Sr2TiPt4Ga3 in P-4m2 was studied in PBEsol, where its cell volume per atom equals 19 Å³ per atom.